First-principles data

Within r2SCAN meta-GGA, (110)-twinned MnP-type NiSi with Ni replaced by Mo at the twin boundary (solute coverage of 2.94 nm⁻²) is found to have a shortest Mo–Si interatomic distance of 2.40 Å, a shortest Mo–Ni interatomic distance of 2.57 Å, a Q_Bader of solute Mo of 0.24 e and a GB expansion along the plane normal, referenced to the clean GB of 0.15 Å.